DFT results

DFT-LDA gives Mg3TiB8 (space group P6/mmm) (remark: doubtful: it includes the strain energy of another functional's geometry) a mixing enthalpy with respect to P6/mmm MgB2 and P6/mmm TiB2 of 64.37 meV atom⁻¹.

DFT (PBE) gives MgTiB4 (space group Pmmm) (remark: doubtful: it includes the strain energy of another functional's geometry) a mixing enthalpy with respect to P6/mmm MgB2 and P6/mmm TiB2 of 62.28 meV atom⁻¹.